Q: What does r²SCAN+rVV10 give for (Mg, Ti)-codoped w-Al₀.₆₇Sc₀.₃₃N with Mg on 4.17% and Ti on 4.17% of cation sites (0 GPa, Al₂₈Sc₁₆Ti₂Mg₂N₄₈ quasirandom supercell, single configuration) (remark: this method missed its lab check)?
A: The k_t² is 24.3 %.

Q: What does PBEsol give for (Sr, Sn)-codoped w-AlN with Sr on 8.33% and Sn on 8.33% of cation sites (0 GPa, Al₄₀Sr₄Sn₄N₄₈ quasirandom supercell, single configuration) (remark: the same calculation in r2SCAN+rVV10 missed its lab check)?
A: The k_t² is 6.0 %.

Task: estimate the r2SCAN result for In-substituted wurtzite AlN (33.3% cation-site substitution) ((0001) film, biaxial strain ε = -1%, one quasi-random cation arrangement in an Al₃₂In₁₆N₄₈ cell) (remark: the same calculation in r2SCAN+rVV10 missed its lab check).
Answer: k_t² 3.6 %

Task: estimate the LDA result for wurtzite ZnO with Na on 16.7% of the cation sites and Al on 16.7% of the cation sites (stress-free, one quasi-random Zn32Na8Al8O48 cell) (remark: not checked against measurements).
Answer: k_t² 9.6 %

Q: What does HSE06 give for (Sr, Ge)-codoped w-GaN with Sr on 12.5% and Ge on 12.5% of cation sites (0 GPa, Ga₃₆Sr₆Ge₆N₄₈ quasirandom supercell, single configuration) (remark: not checked against measurements)?
A: The k_t² is 1.4 %.

Task: estimate the r²SCAN+rVV10 result for Lu-substituted wurtzite AlN (16.7% cation-site substitution) ((0001) film, biaxial strain ε = +3%, one quasi-random cation arrangement in an Al₄₀Lu₈N₄₈ cell) (remark: this method missed its lab check).
Answer: k_t² 21.4 %

Task: estimate the r2SCAN result for Sc-substituted wurtzite AlN (33.3% cation-site substitution) ((0001) film, biaxial strain ε = +3%, one quasi-random cation arrangement in an Al₃₂Sc₁₆N₄₈ cell) (remark: the same calculation in r2SCAN+rVV10 missed its lab check; functionals disagree widely).
Answer: k_t² 38.2 %

Q: What does HSE06 give for (Sr, Hf)-codoped w-GaN with Sr on 25% and Hf on 25% of cation sites (0 GPa, Ga₂₄Sr₁₂Hf₁₂N₄₈ quasirandom supercell, single configuration) (remark: not checked against measurements)?
A: The k_t² is 9.7 %.

Task: estimate the r2SCAN result for Sc-substituted wurtzite GaN (33.3% cation-site substitution) ((0001) film, biaxial strain ε = -2%, one quasi-random cation arrangement in a Ga₃₂Sc₁₆N₄₈ cell) (remark: not checked against measurements).
Answer: k_t² 3.2 %

Q: What does LDA give for zirconium-doped wurtzite Zn₀.₆₇Mg₀.₃₃O (4.17% of the cation sites) with 4.17% compensating cation vacancies (0 GPa, Zn₂₈Mg₁₆Zr₂O₄₈ quasirandom supercell, single configuration) (remark: not checked against measurements)?
A: The k_t² is 18.3 %.

Q: What does r²SCAN+rVV10 give for wurtzite AlN with Gd on 33.3% of the cation sites ((0001) film at -1% biaxial strain, one quasi-random Al32Gd16N48 cell) (remark: this method missed its lab check)?
A: The k_t² is 7.9 %.

Task: estimate the LDA result for (Mg, Ta)-codoped w-AlN with Mg on 25% and Ta on 12.5% of cation sites ((0001) film, biaxial strain ε = +2%, one quasi-random cation arrangement in an Al₃₀Mg₁₂Ta₆N₄₈ cell) (remark: the same calculation in r2SCAN+rVV10 missed its lab check).
Answer: k_t² 37.4 %

Task: estimate the LDA result for C/O co-substituted wurtzite-type Al₀.₇₅Sc₀.₂₅N with anion fractions x_C = 4.17% and x_O = 4.17% (0 GPa, Al₃₆Sc₁₂C₂N₄₄O₂ quasirandom supercell, single configuration) (remark: the same calculation in r2SCAN+rVV10 missed its lab check).
Answer: k_t² 21.7 %

Q: What does PBEsol give for germanium-doped wurtzite Al₀.₆₇Sc₀.₃₃N (12.5% of the cation sites) with 4.17% compensating cation vacancies (0 GPa, Al₂₄Sc₁₆Ge₆N₄₈ quasirandom supercell, single configuration) (remark: the same calculation in r2SCAN+rVV10 missed its lab check)?
A: The k_t² is 20.1 %.

Q: What does LDA give for wurtzite AlN with Y on 25% of the cation sites (stress-free, one quasi-random Al36Y12N48 cell) (remark: the same calculation in r2SCAN+rVV10 missed its lab check)?
A: The k_t² is 13.5 %.

Task: estimate the r²SCAN+rVV10 result for wurtzite AlN with Sr on 8.33% of the cation sites and Ti on 8.33% of the cation sites (stress-free, one quasi-random Al40Sr4Ti4N48 cell) (remark: this method missed its lab check).
Answer: k_t² 6.5 %